## clean (111) surface of copper, surface Cu atom (bonded to H and 9 Cu; level with the adsorbate-free surface's top heavy atom; one of 6 alike) beside the adsorbed product of the step SiH3* → SiH2* + H* (earlier: SiH4 dissociates at its bond to H), areal coverage of 1.14 per square nanometer
r2SCAN on r2SCAN+rVV10 geometries results
remark: the product may have lower forms
Bader charge on Cu in the ground state: 0.09 e
Bader charge of Cu with the core hole (hole charge included): 0.57 e
highest minus lowest initial-state Cu 2p3/2 core-level shift (CLS) among like atoms: 0.08 eV